First-principles data

* tetragonal AlNaSi (P4/nmm, No. 129), -0.75% uniaxial strain along [001]: GGA-PBEsol lowest optical phonon at the zone centre (negative if imaginary) 109.5 cm⁻¹
* orthorhombic BAl₂PAs₂ (Imm2, No. 44): PET-OMAD-S (machine-learned potential) lowest optical phonon at the zone centre (negative if imaginary) 90.26 cm⁻¹
* monoclinic Pt₇ZrSi₈ (Pm, No. 6): MACE-MPA-0 (machine-learned potential) lowest optical phonon at the zone centre (negative if imaginary) 31.48 cm⁻¹
* K2AgSbS4 (Fddd): PET-MAD-S 1.6 (machine-learned potential) lowest optical phonon at the zone centre (negative if imaginary) -28.18 cm⁻¹
* rhombohedral Al₂GaIn₂P₅ (R3m, No. 160): r2SCAN meta-GGA lowest optical phonon at the zone centre (negative if imaginary) 45.05 cm⁻¹, mean electronic relative permittivity 8.584, long-wavelength refractive index (mean over directions) 2.930
* trigonal Zn₂SeTe (P3m1, No. 156), +1.5% shear strain between [1-100] and [0001]: GGA-PBEsol lowest optical phonon at the zone centre (negative if imaginary) 41.42 cm⁻¹
* CuPt-ordered Ga₂PAs: GGA-PBEsol lowest optical phonon at the zone centre (negative if imaginary) 67.27 cm⁻¹
* orthorhombic Zn₃Mg₂O₅ (Imm2, No. 44): MACE-MPA-0 (machine-learned potential) lowest optical phonon at the zone centre (negative if imaginary) 82.77 cm⁻¹